With PBE, we obtain for Sc2Al(11-20) [P63/mmc] (4.9 Å thin film) an average distance from each atom to its closest neighbor of 2.920 Å, a separation of the film's two opposite outermost atomic planes of 3.066 Å and a closest atom–atom distance of 2.898 Å.

Calculations on fcc Ru(110) (8.1 Å thin film) with PBE yield an average distance from each atom to its closest neighbor of 2.570 Å, a separation of the film's two opposite outermost atomic planes of 6.421 Å and a closest atom–atom distance of 2.560 Å.

With PBE, we obtain for ordered LiCl0.75Br0.25(11-20) [R-3m] (3.7 Å thin film) an average distance from each atom to its closest neighbor of 2.311 Å, a separation of the film's two opposite outermost atomic planes of 2.416 Å and a closest atom–atom distance of 2.282 Å.

Calculations on Mn2NiZn(110) [P4/mmm] (4.1 Å thin film) with PBE yield an average distance from each atom to its closest neighbor of 2.472 Å, a separation of the film's two opposite outermost atomic planes of 2.173 Å and a closest atom–atom distance of 2.418 Å.

With PBEsol, we obtain for Zr3CN2(10-10) [P-3m1] (11.3 Å thin film) an average distance from each atom to its closest neighbor of 2.178 Å, a separation of the film's two opposite outermost atomic planes of 9.939 Å and a closest atom–atom distance of 2.024 Å.

Calculations on t-HfO2(100) (8.9 Å thin film) with r²SCAN yield an average distance from each atom to its closest neighbor of 2.050 Å, a separation of the film's two opposite outermost atomic planes of 7.285 Å and a closest atom–atom distance of 2.000 Å.

With PBE, we obtain for Re3Ni(0001) [P63/mmc] (8.7 Å thin film) an average distance from each atom to its closest neighbor of 2.590 Å, a separation of the film's two opposite outermost atomic planes of 6.495 Å and a closest atom–atom distance of 2.567 Å.

Calculations on orthorhombic TiNiSi(010) (3.6 Å thin film) with PBEsol yield an average distance from each atom to its closest neighbor of 2.328 Å, a separation of the film's two opposite outermost atomic planes of 2.187 Å and a closest atom–atom distance of 2.320 Å.

Calculations on the (11-20) surface of AuCuSn2 [P312] (7.3 Å film) with r²SCAN yield an average distance from each atom to its closest neighbor of 2.630 Å, a separation of the film's two opposite outermost atomic planes of 6.000 Å and a closest atom–atom distance of 2.584 Å.

With PBEsol, we obtain for FeNiB2(010) [P21/m] (9.1 Å thin film) (remark: doubtful) an average distance from each atom to its closest neighbor of 1.919 Å, a separation of the film's two opposite outermost atomic planes of 7.451 Å and a closest atom–atom distance of 1.755 Å.

With PBEsol, we obtain for ordered W0.5Mo0.5N(11-20) [P3m1] (7.3 Å thin film) an average distance from each atom to its closest neighbor of 1.978 Å, a separation of the film's two opposite outermost atomic planes of 6.171 Å and a closest atom–atom distance of 1.927 Å.

With LDA, we obtain for the (001) surface of Mn [P4132] (4.4 Å film) (remark: doubtful) an average distance from each atom to its closest neighbor of 2.172 Å, a separation of the film's two opposite outermost atomic planes of 3.604 Å and a closest atom–atom distance of 2.095 Å.